PET-OMAD-S+D3(BJ) (machine-learned potential) run on BeP2 in #14 finished: atomic volume = 15 Å^3/atom
PET-OMat-S (machine-learned potential) run on InGa3AsBi3 in #38 finished: atomic volume = 33 Å^3/atom